First-principles data

Ca2Pd4AlSn3 in P-4m2, #115, 119Sn Mössbauer resonance; r2SCAN meta-GGA; mean isomer shift against CaSnO3 or SnO2 1.75 mm/s
Pt6AgSn in P4/mmm; r2SCAN meta-GGA; electrons per atom (filled shells, Pt 5d) 9.0; band centre from the Fermi level (filled shells, Pt 5d) -3.15 eV; electrons per atom (filled shells, Ag 4d) 9.8; band centre from the Fermi level (filled shells, Ag 4d) -4.32 eV; electrons per atom (filled shells, Sn 5s) 1.4; band centre from the Fermi level (filled shells, Sn 5s) -8.45 eV